Calculated properties

cubic Cu4RhNb in F-43m, point defect Fe_Rh, 1 of 4 replaced; DFT-PBEsol; substitution energy 1.5 eV